First-principles data

[r2SCAN] WO3 (space group Pbcm), (10-1) surface: surface energy = 0.94 J/m2
[r2SCAN] (01-11) Cu1 Ir2 O6 surface (space group P321): surface energy = 1.54 J/m2
[r²SCAN+rVV10] (11-1) Br4 Sb2 Se1 surface (space group P1): surface energy = 0.19 J/m2
[r2SCAN] chalcopyrite InAlAs2 (space group I-42d), (110) surface: surface energy = 0.70 J/m2
[r²SCAN+rVV10] (110) Be1 Cu1 Ga1 Se3 surface (space group Cc): surface energy = 0.69 J/m2
[r²SCAN+rVV10] (112) Ca2 S4 Sn1 surface (space group Pnma): surface energy = 0.65 J/m2
[r2SCAN] (023) Cu1 K1 Pt1 S3 surface (space group Cmcm) (remark: perhaps lowered by a distortion): surface energy = 0.41 J/m2
[r2SCAN] (0001) Nb3 Os1 W1 surface (space group R-3m): surface energy = 3.02 J/m2
[r2SCAN] Ba3SnS5 (space group P4/ncc), (100) surface: surface energy = 0.43 J/m2
[r²SCAN+rVV10] (001) Bi1 In1 S5 Sr2 surface (space group Cmc2_1) (remark: perhaps lowered by a distortion): surface energy = 0.74 J/m2
[r²SCAN+rVV10] InN (space group P42/mnm), (100) surface: surface energy = 1.22 J/m2
[r2SCAN] (011) Ca1 La1 Li1 O6 W1 surface (space group Pc): surface energy = 0.81 J/m2